r²SCAN predicts that HfMnN$_2$ in P3m1 has a gain of the lowest order found, collinear or not, over the try's own of 27.1 meV per magnetic atom, a gain of a non-collinear order with the crystal held of 38.4 meV per magnetic atom, an angle between the nearest spins that lie on no one line of 120 °, a gain of a non-collinear order over the lowest collinear one of 27.1 meV per magnetic atom, a gain of a non-coplanar order over the lowest flat or collinear one of 0.0 meV per magnetic atom and a lead of the lowest order, collinear or not, over parallel spins of 360 meV per magnetic atom.
G0W0 with spin-orbit coupling gives Na2W4O13 in P-1 a theoretical band gap of 4.5 eV.
r2SCAN+U+rVV10 predicts that GaCo$_2$BiO$_5$ in Pbca has a largest atomic moment of 2.46 μB, a magnetisation of 0.00 T and a lead of parallel spins over the best other order of -46 meV per magnetic atom.
derived from the RPA on the spins' coupling (on r2SCAN+U's orbitals) predicts that Ni$_2$Fe$_6$O$_{15}$Te$_2$ in R32 has a lead of the best antiparallel order over parallel spins by the RPA of 188 meV per magnetic atom.
r2SCAN+rVV10 gives Be$_3$P$_4$ in C222$_1$ a volume of 16 Å³ per atom.
r²SCAN gives CrAs in P6$_3$/mmc an energy of formation of -0.4 eV per atom.
r²SCAN gives FeAgAl2 in Pmmn a largest atomic moment of 2.61 μB, a magnetisation of 0.00 T, a size of the spin polarisation at Fermi level of 0.00 % and a lead of parallel spins over the best other order of -7 meV per magnetic atom.
r²SCAN predicts that Fe2Ga3Al5 in P21 (remark: the magnetic order is undecided) has a largest atomic moment of 0.82 μB, a magnetisation of 0.00 T, a size of the spin polarisation at Fermi level of 0.00 % and a lead of parallel spins over the best other order of -4 meV per magnetic atom.
DD-r2SCANH with spin-orbit coupling predicts that VNbO$_5$ in P4$_2$/m has a theoretical band gap of 3.8 eV.
r²SCAN gives AgNiSr in P2$_1$/m (remark: the magnetic order is undecided) a net moment of 0.1 μB per atom.
r²SCAN predicts that VN in P-43m (no spin) has an energy of formation of -1.2 eV per atom. When VN (cubic, Fm-3m) is measured, the formation enthalpy is -217.1 kJ/mol (298 K).
r²SCAN gives Sn$_7$GaV$_{14}$Nb$_{10}$H$_2$ in Cmmm an energy of formation of -0.2 eV per atom.